Relaxed structures from a DFT study of interstitial Au in HfZrO4 (P21)

They can include metastable forms and reference structures, such as a clean host or a free molecule. Learned potentials proposed many of the starting structures, and made any amorphous part.

A periodic cell (AuHf16O64Zr16, charge -1), relaxed in HSE06 with forces of up to 0.16 eV/Å left:
97
Lattice="-0.0046 0 10.5321 10.0993 0 5.2652 -0.0023 10.1551 5.266" pbc="T T T"
O 2.088 0.473 2.12
Zr 1.224 2.466 2.399
Zr 3.919 0.063 2.801
O 2.912 3.236 3.222
O 0.212 1.309 3.839
O 5.267 1.313 3.846
O 0.197 6.394 3.865
O 0.214 3.861 4.028
O 2.904 0.777 4.585
O 2.909 5.789 4.622
Hf 3.873 2.552 5.116
Hf 1.194 0.067 5.432
Hf 6.289 0.051 5.425
Hf 1.181 5.104 5.425
O 2.159 3.27 5.907
O 7.299 3.299 5.983
O 2.196 8.242 6.003
O 4.89 1.297 6.424
O 9.756 1.258 6.537
O 4.865 6.38 6.508
O 4.89 3.832 6.729
O 7.219 0.707 7.195
O 2.155 0.784 7.213
O 2.187 5.686 7.232
O 7.207 5.807 7.244
Zr 6.268 2.533 7.73
Zr 1.137 2.586 7.694
Zr 1.336 7.589 7.825
Zr 6.234 7.633 7.759
Zr 8.944 0.01 8.051
Zr 3.896 5.001 8.088
Zr 8.937 5.102 8.089
O 2.932 3.115 8.468
O 8.006 3.259 8.557
O 7.958 8.347 8.606
O 2.999 8.468 8.584
O 5.194 1.158 8.994
O 0.149 1.32 9.08
O -0.003 6.447 9.057
O 5.145 6.326 9.156
O 5.389 3.709 9.288
O 0.233 3.904 9.28
O 5.314 8.916 9.304
O 0.237 8.913 9.364
O 2.417 6.415 9.656
O 2.959 0.261 9.763
O 7.913 0.764 9.808
O 7.931 5.824 9.828
Hf 3.735 2.133 10.132
Hf 8.964 2.578 10.321
Hf 3.883 7.717 10.343
Hf 8.981 7.646 10.4
Hf 0.926 5.333 10.6
Hf 6.233 0.012 10.665
Hf 6.244 5.041 10.705
Hf 1.19 0.053 10.797
Au 3.298 4.456 10.949
O 1.844 2.119 10.963
O 7.329 3.288 11.229
O 7.313 8.422 11.24
O 2.324 8.582 11.359
O 9.914 1.319 11.721
O 4.865 1.356 11.687
O 4.867 6.441 11.747
O 9.968 6.368 11.735
O 9.912 3.853 11.908
O 4.959 8.912 11.887
O 9.973 8.886 11.989
O 5.276 4.042 12.278
O 7.234 0.709 12.424
O 7.287 5.923 12.4
O 2.081 5.904 12.479
Zr 1.179 7.672 13.024
Zr 6.249 7.65 12.982
Zr 6.323 2.543 13.054
Zr 3.811 10.009 13.172
Zr 8.927 0.019 13.328
Zr 8.885 5.13 13.267
Zr 3.897 5.149 13.444
O 2.971 8.149 13.816
O 7.967 3.322 13.895
O 7.921 8.389 13.891
O 5.298 6.363 14.42
O 0.213 8.943 14.614
O 5.286 8.86 14.556
O 5.199 3.837 14.731
O 7.909 0.821 15.047
O 7.905 5.833 15.116
Hf 9.001 2.582 15.629
Hf 3.904 7.659 15.649
Hf 8.867 7.715 15.609
Hf 6.241 5.102 16.002
O 7.208 8.373 16.526
O 9.797 6.466 17.043
O 10.048 3.873 17.147
O 4.885 8.941 17.195
O 9.938 8.951 17.195

A periodic cell (AuHf16O64Zr16, charge -2, net moment 1 μB), relaxed in HSE06 with forces of up to 0.18 eV/Å left:
97
Lattice="-0.0046 0 10.5321 10.0993 0 5.2652 -0.0023 10.1551 5.266" pbc="T T T"
Au 1.813 0.371 2.368
Zr 1.081 2.901 2.508
O 2.843 3.308 3.419
O 0.169 1.38 3.913
O 0.154 6.388 3.908
O 5.294 1.333 3.957
O 0.12 3.913 4.144
O 2.921 0.672 4.642
O 7.874 0.69 4.616
O 2.89 5.688 4.645
Hf 3.836 2.574 5.147
Hf 1.148 0.03 5.478
Hf 6.21 0.058 5.546
Hf 1.157 5.14 5.557
O 1.897 7.894 5.801
O 7.16 3.245 5.997
O 2.142 3.184 6.054
O 4.855 6.41 6.493
O 4.819 1.338 6.562
O 9.874 1.403 6.564
O 4.837 3.882 6.71
O 7.182 5.793 7.211
O 2.118 0.54 7.268
O 7.177 0.747 7.271
O 2.118 5.768 7.281
Zr 6.271 7.602 7.744
Zr 1.189 7.701 7.698
Zr 6.174 2.601 7.782
Zr 1.28 2.474 7.922
Zr 8.923 0.064 8.061
Zr 3.866 5.222 8.101
Zr 8.863 5.156 8.136
Zr 4.18 10.1 8.144
O 7.905 3.295 8.643
O 2.891 3.519 8.616
O 3.072 8.143 8.555
O 7.952 8.31 8.615
O 0.178 6.388 9.15
O 5.115 1.309 9.198
O 5.277 6.395 9.19
O 0.152 8.954 9.327
O 0.176 3.797 9.383
O 5.24 3.857 9.358
O 5.336 8.913 9.379
O 2.325 1.48 9.583
O 7.879 0.771 9.859
O 2.889 5.839 9.935
O 7.879 5.841 9.878
Hf 8.919 2.578 10.436
Hf 3.788 2.666 10.383
Hf 3.862 7.645 10.403
Hf 8.93 7.666 10.397
Hf 6.17 0.037 10.686
Hf 1.127 5.158 10.689
Hf 6.198 5.119 10.754
O 2.105 8.305 11.165
O 7.207 3.294 11.278
O 2.157 3.437 11.336
O 7.183 8.337 11.254
O 4.806 1.32 11.783
O 9.893 1.295 11.774
O 4.841 6.388 11.789
O 9.819 6.368 11.818
O 9.775 8.958 11.82
O 9.909 3.828 12.018
O 4.829 3.87 11.987
O 4.83 8.947 11.967
O 7.138 0.748 12.488
O 2.03 5.715 12.529
O 7.188 5.768 12.514
Zr 6.191 2.619 13.023
Zr 1.14 7.605 12.96
Zr 6.233 7.636 13.016
Zr 8.842 0.014 13.291
Zr 3.805 5.146 13.385
Zr 8.919 5.093 13.367
Zr 3.838 10.075 13.457
O 3 7.975 13.657
O 7.969 8.337 13.841
O 7.877 3.282 13.918
O 10.076 1.262 14.354
O 5.217 6.36 14.431
O 0.209 8.886 14.456
O 5.406 8.869 14.52
O 5.199 3.842 14.604
O 7.89 5.832 15.133
O 3.257 9.63 15.4
Hf 3.801 7.639 15.593
Hf 8.906 7.667 15.613
Hf 8.877 2.526 15.667
Hf 1.289 10.062 15.71
Hf 6.178 5.099 15.969
O 7.266 8.397 16.528
O 9.862 6.427 17.035
O 9.774 3.955 17.185
O 4.969 8.895 17.243
O 9.879 8.934 17.168

A periodic cell (AuHf16O64Zr16, charge -3), relaxed in HSE06 with forces of up to 0.18 eV/Å left:
97
Lattice="-0.0046 0 10.5321 10.0993 0 5.2652 -0.0023 10.1551 5.266" pbc="T T T"
Au 1.814 0.46 2.345
Zr 1.122 2.958 2.503
O 2.837 3.386 3.452
O 5.276 1.324 3.941
O 0.184 1.387 3.909
O 0.153 6.391 3.902
O 0.102 3.924 4.167
O 7.862 0.693 4.608
O 2.92 0.67 4.667
O 2.898 5.714 4.654
Hf 3.839 2.564 5.139
Hf 1.147 0.027 5.454
Hf 6.201 0.058 5.536
Hf 1.164 5.151 5.566
O 1.884 7.879 5.784
O 7.157 3.24 6
O 2.151 3.186 6.055
O 4.857 6.403 6.502
O 4.818 1.339 6.557
O 9.847 1.393 6.561
O 4.841 3.878 6.72
O 7.184 5.795 7.216
O 2.11 0.526 7.258
O 7.175 0.735 7.267
O 2.123 5.769 7.284
Zr 1.201 7.758 7.695
Zr 6.171 2.586 7.789
Zr 6.259 7.605 7.754
Zr 1.286 2.467 7.919
Zr 8.955 0.067 8.046
Zr 3.857 5.215 8.114
Zr 8.864 5.15 8.138
Zr 4.123 10.074 8.118
O 3.109 8.096 8.544
O 7.901 3.293 8.641
O 2.893 3.509 8.618
O 7.949 8.309 8.612
O 0.179 6.399 9.147
O 5.114 1.296 9.185
O 5.287 6.38 9.199
O 0.117 8.942 9.344
O 0.181 3.806 9.38
O 5.231 3.836 9.382
O 5.332 8.911 9.38
O 2.329 1.46 9.553
O 7.886 0.776 9.847
O 2.893 5.837 9.94
O 7.874 5.829 9.879
Hf 3.767 2.628 10.414
Hf 8.926 2.576 10.435
Hf 3.871 7.641 10.403
Hf 8.921 7.656 10.391
Hf 6.189 0.032 10.68
Hf 1.118 5.181 10.679
Hf 6.195 5.103 10.761
O 2.102 8.295 11.15
O 7.163 8.323 11.242
O 7.216 3.294 11.281
O 2.156 3.477 11.312
O 4.869 1.309 11.748
O 9.902 1.295 11.767
O 4.841 6.383 11.793
O 9.817 6.364 11.814
O 9.729 8.936 11.8
O 9.917 3.826 12.027
O 4.828 3.861 12.011
O 4.82 8.949 11.967
O 7.168 0.746 12.48
O 2.031 5.731 12.528
O 7.188 5.767 12.518
Zr 6.193 2.599 13.028
Zr 1.136 7.617 12.96
Zr 6.234 7.643 13.011
Zr 8.855 0.016 13.296
Zr 8.926 5.097 13.363
Zr 3.812 5.165 13.396
Zr 3.826 10.078 13.465
O 3 7.982 13.662
O 7.958 8.327 13.841
O 7.879 3.281 13.916
O 10.072 1.273 14.357
O 5.228 6.365 14.441
O 0.208 8.89 14.457
O 5.401 8.869 14.516
O 5.207 3.84 14.613
O 7.895 5.817 15.139
O 3.262 9.629 15.421
Hf 3.81 7.642 15.604
Hf 8.896 7.662 15.615
Hf 8.88 2.532 15.669
Hf 1.299 10.044 15.751
Hf 6.18 5.092 15.98
O 7.261 8.388 16.531
O 9.859 6.434 17.041
O 9.76 3.962 17.167
O 4.97 8.884 17.23
O 9.877 8.934 17.171

A periodic cell (AuHf16O64Zr16, charge +4, net moment 1 μB), relaxed in DD-RSH-CAM with forces of up to 0.12 eV/Å left:
97
Lattice="-0.0046 0 10.5321 10.0993 0 5.2652 -0.0023 10.1551 5.266" pbc="T T T"
O 2.279 0.92 1.738
Zr 1.154 2.52 2.521
Zr 3.857 0.043 2.714
O 2.797 3.211 3.46
O 0.168 1.267 3.812
O 5.17 1.277 3.788
O 0.211 6.34 3.831
O 0.133 3.804 4.094
O 2.82 0.682 4.467
O 2.777 5.904 4.716
Hf 3.789 2.371 5.214
Hf 1.094 5.068 5.503
O 2.216 3.354 6.032
O 2.207 8.42 6.012
O 7.328 3.308 6.07
O 4.927 1.174 6.421
O 4.875 6.324 6.419
O 9.933 1.278 6.465
O 4.966 3.749 6.884
O 2.255 0.8 7.06
O 7.3 0.759 7.103
O 7.258 5.861 7.201
O 2.149 5.827 7.262
Zr 1.171 2.513 7.707
Zr 6.325 2.46 7.743
Zr 1.17 7.621 7.718
Zr 6.22 7.618 7.721
Zr 3.86 5.029 7.966
Zr 8.926 5.098 8.077
O 2.818 3.238 8.606
O 2.834 8.41 8.592
O 7.901 8.393 8.623
O 7.789 3.431 8.753
O 5.161 1.227 9.002
O 5.075 6.38 8.973
O 0.16 1.254 9.086
O 0.129 6.346 9.119
O 0.095 3.787 9.344
O 0.151 8.882 9.306
O 5.252 8.935 9.256
O 5.089 3.814 9.578
O 2.789 0.585 9.659
O 7.85 0.825 9.719
O 7.946 5.913 9.776
O 2.676 5.89 9.886
Hf 3.773 2.215 10.188
Hf 3.896 7.771 10.247
Hf 8.936 7.654 10.348
Hf 8.928 2.509 10.375
Hf 0.883 5.09 10.648
Hf 6.48 4.983 10.652
Hf 1.169 10.109 10.677
Hf 6.278 10.115 10.655
O 2.319 3.44 11.162
Au 3.698 4.868 11.182
O 7.303 3.288 11.331
O 2.231 8.376 11.279
O 7.285 8.387 11.264
O 4.935 6.345 11.461
O 4.919 1.319 11.652
O 9.935 1.252 11.696
O 9.892 6.367 11.745
O 4.905 8.8 11.885
O 9.931 8.9 11.923
O 9.909 3.802 11.986
O 4.982 3.971 12.338
O 7.261 0.759 12.389
O 7.24 5.846 12.412
O 2.138 5.667 12.577
Zr 6.28 2.452 13.05
Zr 6.275 7.602 13.014
Zr 1.164 7.669 13.028
Zr 3.858 10.038 13.199
Zr 8.866 5.076 13.333
Zr 8.922 10.143 13.299
Zr 3.823 4.971 13.866
O 2.886 8.27 13.856
O 7.883 8.385 13.889
O 7.82 3.341 13.955
O 5.24 6.34 14.396
O 0.192 8.883 14.554
O 5.235 8.888 14.551
O 5.095 3.772 14.916
O 7.86 0.794 14.995
O 7.899 5.851 15.087
Hf 8.881 2.482 15.622
Hf 8.884 7.642 15.625
Hf 3.89 7.68 15.664
Hf 6.251 10.138 15.919
Hf 6.295 5.056 16.049
Hf 1.125 10.128 15.957
O 7.249 8.409 16.514
O 9.885 6.379 17.03
O 9.965 3.807 17.243
O 4.868 8.908 17.18
O 9.939 8.889 17.202
Zr 8.91 10.14 18.553

A periodic cell (AuHf16O64Zr16, charge +3), relaxed in DD-RSH-CAM with forces of up to 0.21 eV/Å left:
97
Lattice="-0.0046 0 10.5321 10.0993 0 5.2652 -0.0023 10.1551 5.266" pbc="T T T"
O 2.244 0.873 1.807
Zr 1.157 2.521 2.523
Zr 3.854 0.042 2.737
O 2.805 3.24 3.433
O 0.172 1.276 3.821
O 5.185 1.276 3.793
O 0.155 6.357 3.888
O 0.158 3.814 4.102
O 2.833 0.706 4.497
O 2.78 5.893 4.723
Hf 3.827 2.43 5.188
Hf 1.086 5.072 5.51
O 2.206 3.343 6.022
O 7.297 3.308 6.038
O 2.205 8.42 6.021
O 4.914 1.195 6.42
O 4.876 6.334 6.415
O 9.935 1.286 6.463
O 4.909 3.759 6.771
O 2.236 0.792 7.107
O 7.286 0.761 7.135
O 7.223 5.815 7.21
O 2.15 5.84 7.254
Zr 1.175 2.522 7.719
Zr 6.282 2.515 7.745
Zr 1.162 7.636 7.733
Zr 6.228 7.602 7.734
Zr 3.859 5.038 7.938
Zr 8.915 0.007 8.041
Zr 8.919 5.088 8.082
O 2.854 3.261 8.586
O 2.835 8.41 8.604
O 7.9 8.376 8.627
O 7.894 3.342 8.682
O 5.184 1.17 8.988
O 5.08 6.35 8.987
O 0.16 1.268 9.092
O 0.129 6.364 9.143
O 0.159 8.894 9.319
O 5.252 8.925 9.283
O 5.282 3.698 9.37
O 0.111 3.811 9.36
O 2.806 0.628 9.694
O 7.881 0.781 9.77
O 7.915 5.889 9.782
O 2.672 5.897 9.851
Hf 3.857 2.254 10.142
Hf 3.889 7.764 10.266
Hf 8.94 2.505 10.37
Hf 8.934 7.649 10.358
Hf 6.438 4.963 10.639
Hf 0.905 5.122 10.704
Hf 1.181 10.119 10.698
Hf 6.278 10.127 10.682
O 2.33 3.403 11.139
Au 3.7 4.838 11.125
O 7.303 3.273 11.303
O 2.247 8.4 11.291
O 7.278 8.386 11.273
O 4.916 6.332 11.466
O 4.916 1.319 11.652
O 9.943 1.258 11.713
O 9.883 6.37 11.774
O 4.909 8.797 11.912
O 9.928 8.907 11.941
O 9.911 3.807 11.993
O 4.989 3.95 12.265
O 7.254 0.748 12.419
O 7.237 5.833 12.411
O 2.058 5.771 12.591
Zr 1.18 7.599 13.037
Zr 6.285 7.59 13.02
Zr 6.271 2.472 13.05
Zr 3.845 10.025 13.212
Zr 8.875 5.086 13.345
Zr 3.741 5.036 13.769
O 7.842 3.333 13.939
O 2.876 8.283 13.886
O 7.886 8.389 13.893
O 5.2 6.341 14.371
O 0.174 8.894 14.587
O 5.235 8.867 14.581
O 5.115 3.792 14.806
O 7.874 0.785 15.024
O 7.871 5.871 15.069
Hf 8.888 2.498 15.628
Hf 8.889 7.656 15.63
Hf 3.886 7.68 15.675
Hf 6.253 10.128 15.939
Hf 6.264 5.058 16.002
Hf 1.135 10.137 15.964
O 7.24 8.387 16.529
O 9.816 6.374 17.036
O 9.966 3.804 17.243
O 4.869 8.905 17.207
O 9.941 8.879 17.21
Zr 8.921 10.133 18.566

A periodic cell (AuHf16O64Zr16, charge +2, net moment 1 μB), relaxed in DD-RSH-CAM with forces of up to 0.12 eV/Å left:
97
Lattice="-0.0046 0 10.5321 10.0993 0 5.2652 -0.0023 10.1551 5.266" pbc="T T T"
O 2.216 0.801 1.853
Zr 1.17 2.535 2.489
Zr 3.854 0.032 2.76
O 2.833 3.259 3.396
O 0.173 1.268 3.821
O 5.196 1.275 3.805
O 0.158 6.355 3.872
O 0.172 3.814 4.082
O 2.84 0.725 4.518
O 2.81 5.873 4.675
Hf 3.835 2.464 5.168
Hf 1.116 5.075 5.481
O 2.202 3.328 6.008
O 7.274 3.3 6.026
O 2.199 8.394 6.009
O 4.906 1.234 6.427
O 4.87 6.345 6.447
O 9.92 1.28 6.465
O 4.902 3.783 6.77
O 2.216 0.785 7.127
O 7.274 0.759 7.146
O 2.167 5.836 7.211
O 7.221 5.82 7.217
Zr 1.167 2.529 7.719
Zr 6.268 2.521 7.75
Zr 1.18 7.625 7.741
Zr 6.224 7.608 7.747
Zr 8.912 0.004 8.049
Zr 3.859 5.052 7.966
Zr 8.911 5.085 8.082
O 2.85 3.269 8.588
O 2.847 8.412 8.609
O 7.903 8.369 8.625
O 7.912 3.32 8.656
O 5.173 1.173 8.999
O 5.107 6.337 9.041
O 0.159 1.269 9.095
O 0.111 6.361 9.122
O 0.118 3.813 9.342
O 0.165 8.886 9.331
O 5.251 8.913 9.301
O 5.295 3.691 9.374
O 2.802 0.61 9.716
O 7.877 0.779 9.779
O 7.91 5.876 9.798
O 2.627 5.964 9.766
Hf 3.83 2.254 10.164
Hf 3.894 7.732 10.301
Hf 8.944 2.515 10.356
Hf 8.928 7.636 10.368
Hf 6.394 4.996 10.689
Hf 0.925 5.113 10.693
Hf 1.178 10.129 10.693
Hf 6.266 10.151 10.687
Au 3.651 4.786 11.053
O 2.182 3.222 11.162
O 7.324 3.29 11.296
O 2.248 8.41 11.293
O 7.282 8.406 11.27
O 4.951 6.412 11.598
O 4.902 1.315 11.664
O 9.935 1.263 11.714
O 9.906 6.366 11.754
O 4.908 8.858 11.916
O 9.924 3.813 11.978
O 9.934 8.898 11.958
O 5.069 3.944 12.243
O 7.251 0.734 12.417
O 7.266 5.86 12.426
O 2.071 5.77 12.552
Zr 1.18 7.595 13.023
Zr 6.259 7.607 13.003
Zr 6.283 2.478 13.05
Zr 3.835 10.044 13.223
Zr 8.885 5.084 13.332
Zr 3.806 5.056 13.682
O 7.862 3.326 13.931
O 2.878 8.278 13.877
O 7.888 8.389 13.898
O 5.232 6.348 14.402
O 0.169 8.89 14.597
O 5.225 8.867 14.584
O 5.137 3.803 14.784
O 7.876 0.788 15.029
O 7.883 5.848 15.087
Hf 8.891 2.511 15.632
Hf 8.881 7.647 15.623
Hf 3.882 7.663 15.671
Hf 6.244 10.127 15.942
Hf 6.255 5.067 16.008
Hf 1.129 10.132 15.979
O 7.232 8.378 16.531
O 9.832 6.376 17.02
O 9.922 3.815 17.232
O 4.869 8.905 17.215
O 9.94 8.883 17.216
Zr 8.92 10.134 18.573

A periodic cell (AuHf16O64Zr16, charge +1), relaxed in DD-RSH-CAM with forces of up to 0.18 eV/Å left:
97
Lattice="-0.0046 0 10.5321 10.0993 0 5.2652 -0.0023 10.1551 5.266" pbc="T T T"
O 2.083 0.503 2.037
Zr 1.202 2.494 2.513
O 2.86 3.317 3.341
O 5.215 1.28 3.798
O 0.166 1.298 3.854
O 0.161 6.374 3.861
O 0.17 3.84 4.088
O 2.847 0.784 4.539
O 2.867 5.842 4.622
Hf 3.864 2.529 5.116
Hf 1.175 0.031 5.429
Hf 6.27 0.015 5.405
Hf 1.164 5.097 5.455
O 2.204 3.323 5.985
O 7.301 3.325 6.008
O 2.175 8.33 5.966
O 4.906 1.267 6.395
O 9.883 1.303 6.497
O 4.862 6.351 6.497
O 4.898 3.808 6.74
O 7.263 0.757 7.139
O 2.192 0.79 7.164
O 2.174 5.82 7.217
O 7.205 5.811 7.239
Zr 6.273 2.534 7.714
Zr 1.166 2.57 7.711
Zr 1.209 7.678 7.714
Zr 6.221 7.601 7.781
Zr 8.924 0.038 8.042
Zr 3.86 5.05 8.028
Zr 8.905 5.086 8.105
Zr 3.858 10.141 8.067
O 2.862 3.234 8.583
O 7.949 3.279 8.607
O 2.883 8.359 8.635
O 7.905 8.39 8.625
O 5.232 1.135 8.947
O 0.192 1.318 9.124
O 5.148 6.306 9.138
O 0.076 6.455 9.077
O 5.281 3.704 9.35
O 0.16 3.89 9.336
O 0.174 8.935 9.327
O 5.236 8.889 9.327
O 2.891 0.453 9.727
O 7.895 0.767 9.799
O 7.885 5.845 9.823
O 2.662 6.005 9.78
Hf 3.905 2.153 10.117
Hf 8.927 2.554 10.366
Hf 8.923 7.634 10.367
Hf 3.875 7.661 10.372
Hf 0.828 5.321 10.632
Hf 1.163 0.023 10.742
Hf 6.233 5.038 10.72
Au 3.165 4.395 11.079
O 2.226 2.531 11.243
O 7.3 3.314 11.267
O 7.272 8.4 11.256
O 2.245 8.47 11.299
O 4.916 1.269 11.661
O 9.932 1.313 11.735
O 9.925 6.38 11.735
O 4.852 6.379 11.758
O 4.923 8.873 11.908
O 9.917 8.913 11.939
O 9.93 3.847 11.964
O 5.076 3.922 12.173
O 7.265 0.737 12.419
O 7.243 5.878 12.435
O 2.083 5.88 12.48
Zr 6.286 2.515 13.033
Zr 6.24 7.633 12.993
Zr 1.164 7.65 13.027
Zr 3.82 10.02 13.192
Zr 8.931 0.024 13.332
Zr 8.872 5.112 13.29
Zr 3.903 5.148 13.524
O 2.913 8.229 13.841
O 7.911 3.325 13.899
O 7.882 8.421 13.897
O 5.282 6.367 14.439
O 0.178 8.925 14.605
O 5.232 8.857 14.587
O 5.194 3.834 14.712
O 7.899 0.82 15.044
O 7.918 5.849 15.105
Hf 8.943 2.563 15.632
Hf 8.858 7.72 15.604
Hf 3.885 7.648 15.665
Hf 6.255 5.093 16.01
Hf 6.263 10.107 15.951
O 7.211 8.36 16.548
O 9.771 6.476 17.046
O 10.036 3.88 17.202
O 4.87 8.885 17.233
O 9.928 8.949 17.208

A periodic cell (AuHf16O64Zr16, net moment 1 μB), relaxed in DD-RSH-CAM with forces of up to 0.18 eV/Å left:
97
Lattice="-0.0046 0 10.5321 10.0993 0 5.2652 -0.0023 10.1551 5.266" pbc="T T T"
O 2.064 0.45 2.117
Zr 1.21 2.464 2.432
O 2.867 3.264 3.295
O 0.174 1.314 3.837
O 5.221 1.289 3.815
O 0.17 6.394 3.863
O 0.168 3.86 4.076
O 2.865 0.767 4.573
O 2.876 5.827 4.625
Hf 3.853 2.527 5.125
Hf 1.176 0.042 5.431
Hf 6.269 0.029 5.416
Hf 1.163 5.104 5.448
O 2.186 3.317 5.968
O 7.295 3.324 6.014
O 2.184 8.32 5.974
O 4.891 1.277 6.409
O 9.776 1.274 6.529
O 4.869 6.367 6.495
O 4.894 3.821 6.757
O 7.219 0.743 7.17
O 2.181 0.795 7.183
O 2.182 5.802 7.208
O 7.218 5.83 7.234
Zr 6.251 2.54 7.741
Zr 1.146 2.578 7.712
Zr 1.236 7.672 7.726
Zr 6.228 7.614 7.771
Zr 8.91 0.031 8.048
Zr 3.861 5.054 8.057
Zr 8.919 5.097 8.107
Zr 3.871 10.147 8.086
O 2.861 3.231 8.567
O 7.945 3.296 8.602
O 2.913 8.368 8.632
O 7.917 8.389 8.626
O 5.192 1.15 8.965
O 0.146 1.33 9.096
O 5.159 6.313 9.134
O 0.075 6.455 9.086
O 0.17 3.903 9.324
O 0.18 8.938 9.343
O 5.251 8.89 9.327
O 5.288 3.704 9.357
O 2.924 0.332 9.72
O 2.635 6.065 9.743
O 7.882 0.784 9.794
O 7.902 5.853 9.825
Hf 3.788 2.117 10.119
Hf 8.939 2.567 10.345
Hf 3.877 7.654 10.369
Hf 8.947 7.652 10.38
Hf 0.896 5.308 10.633
Hf 6.248 5.032 10.717
Hf 1.182 0.085 10.775
O 1.92 2.194 11.026
Au 3.254 4.367 11.111
O 7.318 3.306 11.259
O 7.295 8.425 11.256
O 2.264 8.498 11.309
O 4.866 1.302 11.669
O 9.926 1.32 11.721
O 4.881 6.399 11.746
O 9.939 6.385 11.737
O 4.936 8.88 11.901
O 9.924 3.856 11.958
O 9.939 8.911 11.961
O 5.189 3.989 12.25
O 7.249 0.736 12.415
O 7.277 5.904 12.425
O 2.093 5.898 12.484
Zr 6.302 2.519 13.05
Zr 6.243 7.632 12.988
Zr 1.172 7.661 13.032
Zr 3.82 10.009 13.177
Zr 8.925 0.023 13.333
Zr 8.885 5.129 13.299
Zr 3.898 5.141 13.514
O 2.945 8.184 13.818
O 7.91 3.349 13.912
O 7.894 8.404 13.897
O 5.287 6.362 14.431
O 5.253 8.858 14.579
O 0.186 8.951 14.614
O 5.172 3.837 14.751
O 7.875 0.841 15.036
O 7.915 5.857 15.112
Hf 8.953 2.576 15.637
Hf 8.861 7.72 15.612
Hf 3.885 7.658 15.655
Hf 6.24 10.138 15.946
Hf 6.251 5.095 16.016
O 7.216 8.383 16.542
O 9.8 6.469 17.039
O 10.038 3.881 17.186
O 4.878 8.905 17.226
O 9.932 8.953 17.212

A periodic cell (AuHf16O64Zr16, charge -1), relaxed in DD-RSH-CAM with forces of up to 0.21 eV/Å left:
97
Lattice="-0.0046 0 10.5321 10.0993 0 5.2652 -0.0023 10.1551 5.266" pbc="T T T"
O 2.107 0.49 2.11
Zr 1.228 2.451 2.394
Zr 3.917 0.047 2.797
O 2.892 3.253 3.232
O 0.197 1.302 3.817
O 5.253 1.307 3.82
O 0.18 6.388 3.851
O 0.194 3.862 4.051
O 2.89 0.792 4.568
O 2.892 5.804 4.606
Hf 3.869 2.533 5.118
Hf 6.295 0.038 5.425
Hf 1.2 0.054 5.427
Hf 1.186 5.092 5.429
O 2.18 3.289 5.923
O 7.314 3.315 5.998
O 2.217 8.26 6.023
O 4.911 1.293 6.402
O 9.771 1.242 6.519
O 4.885 6.372 6.488
O 4.908 3.823 6.746
O 7.237 0.727 7.181
O 2.176 0.807 7.193
O 2.21 5.714 7.222
O 7.222 5.827 7.233
Zr 6.275 2.52 7.737
Zr 1.139 2.572 7.696
Zr 1.34 7.577 7.835
Zr 6.237 7.621 7.763
Zr 8.944 0.002 8.04
Zr 3.901 4.986 8.07
Zr 8.934 5.091 8.084
O 2.914 3.136 8.479
O 7.991 3.281 8.569
O 7.935 8.373 8.622
O 2.974 8.489 8.61
O 5.177 1.149 8.971
O 0.131 1.318 9.06
O 5.123 6.316 9.134
O 5.381 3.696 9.301
O 0.208 3.9 9.292
O 5.297 8.909 9.32
O 0.213 8.909 9.387
O 2.943 0.276 9.74
O 2.4 6.423 9.658
O 7.894 0.784 9.788
O 7.914 5.846 9.81
Hf 3.733 2.12 10.122
Hf 8.96 2.565 10.319
Hf 3.879 7.709 10.349
Hf 8.976 7.637 10.405
Hf 0.916 5.331 10.597
Hf 6.239 0 10.661
Hf 6.257 5.031 10.708
Hf 1.201 0.04 10.8
Au 3.302 4.458 10.945
O 1.843 2.119 10.967
O 7.351 3.31 11.244
O 7.332 8.442 11.26
O 2.344 8.597 11.376
O 4.883 1.346 11.665
O 9.935 1.315 11.7
O 4.891 6.438 11.726
O 9.983 6.362 11.721
O 9.929 3.845 11.929
O 4.974 8.904 11.909
O 9.991 8.875 12.012
O 5.298 4.04 12.297
O 7.258 0.733 12.406
O 7.309 5.942 12.388
O 2.099 5.928 12.47
Zr 6.252 7.638 12.987
Zr 1.178 7.658 13.03
Zr 6.332 2.53 13.053
Zr 3.801 9.995 13.169
Zr 8.923 0.007 13.327
Zr 8.883 5.118 13.263
Zr 3.895 5.129 13.448
O 2.949 8.171 13.833
O 7.942 3.345 13.91
O 7.902 8.41 13.906
O 10.086 6.436 14.308
O 5.281 6.355 14.399
O 0.195 8.938 14.636
O 5.269 8.851 14.575
O 5.173 3.836 14.748
O 7.891 0.841 15.031
O 7.881 5.856 15.095
Hf 8.995 2.571 15.629
Hf 8.86 7.699 15.61
Hf 3.899 7.645 15.65
Hf 6.249 5.09 15.999
O 7.226 8.392 16.545
O 9.805 6.463 17.03
O 10.061 3.865 17.165
O 4.901 8.93 17.215
O 9.956 8.948 17.223
